We ran RPBE-D3//r2SCAN+rVV10 on HfCp2Me2 adsorbed on amorphous SiO2 with 4.1 OH per nm² (coverage 0.69 per nm², intact) (remark: the same calculation in r2SCAN+rVV10 missed its lab check; one small patch, and a learned potential made the glass; the surface is metastable, as it has a lower form) and found that its adsorbate binding energy E$_{b}$ (more negative = stronger binding) is -1.12 eV.